DFT results

ZrSnBr6 (R-3, no. 148) was studied in HSEsol (remark: without LO-TO splitting), where its highest phonon wavenumber at q = 0 (without LO–TO splitting) equals 204 1/cm.

Within GGA-PBEsol, MoYRa2O6 (Fm-3m, no. 225) (-0.75% biaxial strain in the (001) plane) (remark: without LO-TO splitting) is found to have a highest phonon wavenumber at q = 0 (without LO–TO splitting) of 764 1/cm.